First-principles data

SiO2 (amorphous) with 2.1 × 10¹⁴ OSiMe3/cm² and 2.1 × 10¹⁴ OH/cm², etch step (*O)3Si(OH) + HF(g) → (*O)2SiF(OH) + *OH (HF breaking the Si-O back bond), at the Si that starts bonded to O at 1.60, O at 1.61, O at 1.62 and O at 1.65 Å, whose 1.60 Å bond breaks, 1.45 nm² cell / r2SCAN+rVV10 (remark: this method missed its lab check on barriers; one patch of a glass that a learned potential made; one site of one small amorphous model) / activation barrier (from the adsorbed state) 1.42 eV / transition-state energy (relative to the separated reactants) 0.94 eV / reverse barrier 0.49 eV
Si(100)-(2×1) with a monolayer of hydrogen (one H on every dimerized Si), reaction Si-H* + SiHCl3 → Si-Cl* + SiH2Cl2 (ligand's swap with surface hydrogen), 1.18 nm² cell / r2SCAN+rVV10 (remark: not checked against measurements) / activation barrier (from the adsorbed state) 1.59 eV / transition-state energy (relative to the separated reactants) 1.28 eV / reverse barrier (from the adsorbed products) 1.51 eV / overall barrier (largest rise from any state to a later one, desorption included) 1.59 eV
a-Si3N4 with 4.3 NH2/nm² and 4.3 NH/nm², reaction N-H* + Hf(OtBu)4 → N-Hf(OtBu)3* + tBuOH (Hf(OtBu)4 = tetrakis(tert-butoxo)hafnium) at a full inhibitor layer of acetic acid (bound by AcOH + NH2* → C2H3O2* + NH3; 4.3 per nm²), less one molecule per cell,, 1.16 nm² cell / ωB97M-V//r2SCAN+rVV10 (remark: not checked against measurements; crowded by its periodic images; its edge-sharing tetrahedra may be unusually reactive; one patch of a glass that a learned potential made; the slab has a lower form) / activation barrier (from the adsorbed state) 2.10 eV
hydrogen-terminated Ge(001)-2×1 surface, in-plane strain −1.5% (positive = tensile), reaction H* + H* → H2(g) (recombinative desorption; both atoms leave one Ge atom) with both atoms from the first of two neighbouring top atoms that aren't dimerised (GeH-H and GeH-H), 2.48 nm² cell / ωB97M-V//r2SCAN+rVV10 (remark: r2SCAN+rVV10 missed its lab check on barriers) / activation barrier 1.83 eV / reverse barrier (from the adsorbed products) 0.65 eV